Compound; System; Theory; Remark; Minimum bond distance r_min(Pd–Pd) [angstrom]; Longest Pd–Pd bond [angstrom]; Pd–W bond length to the adsorbate [angstrom]
clean (111) surface of palladium; "surface Pd atom (bonded to 9 Pd, and to W of the adsorbate; 0.1 Å below the adsorbate-free surface's top heavy atom; one of 2 alike) beside the adsorbed product of the step WCl5 → WCl4* + Cl*, coverage 0.95 per nm²"; r²SCAN+rVV10; the product may have lower forms; 2.67; 2.89; 2.48